First-principles data

wurtzite aluminum nitride, substitutional Mn impurity at the Al site, neutral defect with 4 unpaired electrons, concentration 1 × 10²⁰ cm⁻³, T = 300 K, RTA by PBEsol (partly with r2SCAN force constants) + T-matrix and Boltzmann transport (remark: the same calculation in r2SCAN missed its lab check; leaves out scattering by the defect's spin or reorientation; sensitive to a small gap between the defect's levels) -> frequency at which the cumulative κL reaches 50% of its total 4.1 THz, phonon mean free path Λ corresponding to a normalized cumulative thermal conductivity of 50% 96 nm
diamond cubic Si [Fd-3m], Ta on Si's site, charge -1, 2 unpaired electrons, no free-carrier scattering, 1e20 defects/cm³, 300 K, relaxation-time approximation by HSE06 (partly with r2SCAN force constants) + T-matrix and Boltzmann transport (remark: the same calculation in r2SCAN missed its lab check on dopants that give free carriers; leaves out scattering by the defect's spin or reorientation; from a small supercell, whose images affect the defect strongly) -> frequency at which the cumulative κL reaches 50% of its total 2.9 THz, phonon mean free path Λ corresponding to a normalized cumulative thermal conductivity of 50% 94 nm
4H-silicon carbide, substitutional As impurity at the C site, 4H polytype, C(h) site, q = +1, no phonon-carrier scattering, defect concentration 1×10²⁰ cm⁻³, T = 300 K, RTA by HSE06 (partly with r2SCAN force constants) + T-matrix and Boltzmann transport (remark: the same calculation in r2SCAN missed its lab check on dopants that give free carriers; the defect's scattering is probably a little low) -> frequency at which the cumulative κL reaches 50% of its total 2.6 THz, phonon mean free path Λ corresponding to a normalized cumulative thermal conductivity of 50% 1700 nm
zinc-blende indium phosphide [F-43m], substitutional Mn impurity at the In site, defect charge -1, spin moment 5 μB, concentration 1·10²⁰ cm⁻³, RTA solution at T = 300 K, neglecting scattering by free electrons and holes by PBEsol (partly with r2SCAN force constants) + T-matrix and Boltzmann transport (remark: the same calculation in r2SCAN missed its lab check on dopants that give free carriers; the defect's scattering is probably a little low; leaves out scattering by the defect's spin or reorientation; the change in the bonds probably reaches beyond the atoms calculated) -> frequency at which the cumulative κL reaches 50% of its total 1.2 THz, phonon mean free path Λ corresponding to a normalized cumulative thermal conductivity of 50% 540 nm